Calculations on cubic TaScCaBaO6 in No. 216 with MACE-MPA-0 (machine-learned potential) (remark: doubtful: the cell and its end members may not have kept one structure) yield a mixing energy relative to Ba2ScTaO6 and Ca2ScTaO6 in the Fm-3m structure of 8.063 meV per atom.